Calculated properties

formula, symmetry, case, method, result
CdHgSSe, "Cm, #8", "neutral sulfur vacancy defect (site 2 of 4), 32-atom supercell, referenced to the pure elements", r²SCAN, E_form 1.64 eV
Zr6TiBi2, "P-62m, #189", "hafnium replacing zirconium (14-fold site), 5.56% Hf-doped", r²SCAN, a-axis length 7.834 Å; lattice parameter c 3.927 Å; average of the 2 shortest interatomic distances from the doping site 2.725 Å; relative change in volume per atom -0.169 %